ordered AgInTe₁.₅Se₀.₅ [C2] was studied in OFR2, where its AgInTe₂–AgInSe₂ mixing energy (I4̄2d endmembers as reference) equals 5.759 meV atom⁻¹.